DFT results

LAK on r2SCAN geometries gives an O atom (bonded to 1 Ga and 2 Zn; 2.48 Å from the defect) at an O vacancy (charge +2; the missing O was bonded to 3 In and 1 Zn; nearest metals Zn at 1.7 Å, In at 2.2 Å, In at 2.3 Å, Ga at 3.1 Å and Ga at 3.3 Å) in amorphous InGaZnO4 (remark: such values missed their lab check; a learned potential made the glass; includes a lasting rearrangement of the glass) a C_Q (e²qQ/h) of ¹⁷O of 6.55 MHz.